alpha-GaN, phosphorus–fluorine defect pair (P_N–F_i), charge 0, spin 1/2, about Cs symmetry, nucleus: P with 1 F at 2.07 Å and 4 Ga at 2.25 to 2.35 Å, part of the defect and with the most spin
functional: HSE06
remark: this charge is never the stable one; the isotropic part lacks core polarization
³¹P A-tensor principal component of least magnitude: 7.32 MHz
median-magnitude eigenvalue of A(³¹P): 15.8 MHz
largest-magnitude eigenvalue of A(³¹P): 523 MHz

zinc-blende InP (space group F-43m, No. 216), vacancy on the indium sublattice, charge -1, spin 1, about C2v symmetry, nucleus: P with 4 In at 2.56 to 2.57 Å, 4.08 Å from the atom with the most spin, mean of 2 alike
functional: HSE06
remark: a lower, rearranged state exists; the ground state is unsure; the isotropic part lacks core polarization
³¹P A-tensor principal component of least magnitude: 7.28 MHz
median-magnitude eigenvalue of A(³¹P): 7.60 MHz
largest-magnitude eigenvalue of A(³¹P): 30.0 MHz

alpha-quartz SiO2 (space group P3221), Ge on Si's site next to P on Si's site, charge 0, spin 1/2, about C1 symmetry, nucleus: P with 4 O at 1.49 to 1.55 Å, part of the defect, 3.17 Å from the atom with the most spin
functional: HSE06
remark: this charge is never the stable one; the isotropic part lacks core polarization
³¹P A-tensor principal component of least magnitude: 2.25 MHz
median-magnitude eigenvalue of A(³¹P): 3.97 MHz
largest-magnitude eigenvalue of A(³¹P): 18.2 MHz

β-Si3N4 (space group P63/m), B on Si's site next to P on Si's site, charge +1, spin 1/2, about C1 symmetry, nucleus: P with 4 N at 1.65 to 1.67 Å, part of the defect, 4.1 Å from the atom with the most spin
functional: HSE06
remark: the isotropic part lacks core polarization
³¹P A-tensor principal component of least magnitude: -3.46 MHz
median-magnitude eigenvalue of A(³¹P): -4.34 MHz
largest-magnitude eigenvalue of A(³¹P): -4.71 MHz